Calculated properties

With PBEsol+SOC, we obtain for Mg2Co3Ga (R-3m) (biaxially strained by +1% in the (0001) plane) a density of states within about 0.2 eV of the Fermi energy of 0.908 states/eV per atom, a highest spin moment of any atom of 1.320 Bohr magnetons and a maximum absolute local orbital moment of 0.091 Bohr magnetons.

Calculations on LaPtSb (I41md) with MS-PBEl yield a density of states within about 0.2 eV of the Fermi energy of 0.517 states/eV per atom.

Calculations on YZr2Au (P4mm) (on the lattice of YZr2Ni) with MS-PBEl yield a density of states within about 0.2 eV of the Fermi energy of 1.019 states/eV per atom and an average Fermi velocity of 2.451 10⁵ m/s.

With LDA, we obtain for Ta8Au (I4/mmm) a density of states within about 0.2 eV of the Fermi energy of 0.809 states/eV per atom.

Calculations on NbVW2 (F-43m) with rSCAN yield a density of states within about 0.2 eV of the Fermi energy of 0.794 states/eV per atom and an average Fermi velocity of 5.826 10⁵ m/s.

Calculations on TiV2 (Cmmm) with optB88-vdW yield a density of states within about 0.2 eV of the Fermi energy of 1.499 states/eV per atom.

Calculations on Sc3SnO (Pm-3m) with WC yield a density of states within about 0.2 eV of the Fermi energy of 0.990 states/eV per atom.

With TM, we obtain for GeSnS3Te (P3m1) (biaxially strained by -1% in the (0001) plane) a density of states within about 0.2 eV of the Fermi energy of 0.311 states/eV per atom.

Calculations on famatinite (Cu3SbS4) (uniaxial [100] strain of +1%) with mBEEF yield a density of states within about 0.2 eV of the Fermi energy of 0.161 states/eV per atom.

With PBEsol, we obtain for Ta3Nb2N5 (P-6m2) a density of states within about 0.2 eV of the Fermi energy of 0.075 states/eV per atom, a G_VRH of 245.8 GPa, a Young's modulus (Voigt–Reuss–Hill average) of 598.5 GPa, an elastic stiffness constant C11 of 646.4 GPa, an elastic stiffness constant C12 of 217.8 GPa and an elastic stiffness constant C13 of 154.6 GPa.

Calculations on bcc K (biaxially strained by -1% in the (001) plane) with HSE06 yield a density of states within about 0.2 eV of the Fermi energy of 0.652 states/eV per atom and an average Fermi velocity of 9.647 10⁵ m/s.

With LDA, we obtain for Ti3NbPd2 (P4/mmm) a density of states within about 0.2 eV of the Fermi energy of 1.249 states/eV per atom.